{"compound": "gaseous Mo(NtBu)2Cl⁺", "system": "singlet, cation of: bis(tert-butylimido)chloromolybdenum", "method": "ωB97X-D3(BJ)", "Mo(center)–N(ligand) distance [Å]": 1.692, "Mo–Cl distance [Å]": 2.236, "θ_Cl-Mo-N [°]": 104, "θ_N-Mo-N [°]": 109}